Calculated properties

monoclinic Na2NbSe3 (#12) by r2SCAN+rVV10 → density 4.65 g/cm³, energy above competing phases 39 meV/atom, cohesive energy 3.99 eV/atom
cubic AsLiNi2 (#225) by DFT-r2SCAN → density 7.42 g/cm³, energy above competing phases 120 meV/atom, cohesive energy 3.75 eV/atom, states at Fermi level 0.59 per eV per atom
tetragonal B2InIr5Lu2 (#127) by DFT-r2SCAN → density 16.44 g/cm³, energy above competing phases -54 meV/atom, cohesive energy 6.71 eV/atom, states at Fermi level 0.20 per eV per atom
monoclinic Ca9FeO10 (#12) by DFT-HSE06 → density 3.57 g/cm³
Sc2AsS (I41/amd) by DFT-r2SCAN → density 4.27 g/cm³, energy above competing phases 0 meV/atom, cohesive energy 5.34 eV/atom, states at Fermi level 0.38 per eV per atom
Na2PbNiO4 (P2/m) by r2SCAN+U → density 6.56 g/cm³, energy above competing phases 21 meV/atom
trigonal Lu2O2Pt (#164) by r2SCAN+rVV10 → density 12.19 g/cm³, energy above competing phases 226 meV/atom, cohesive energy 7.01 eV/atom
ZnAl2As2Se (Cmc21) by r2SCAN+rVV10 → density 4.26 g/cm³, cohesive energy 3.66 eV/atom